Calculated properties

wolframite InTaO4 in P2/c by MACE-MPA-0 (machine-learned potential) -> E_f -2.52 eV per atom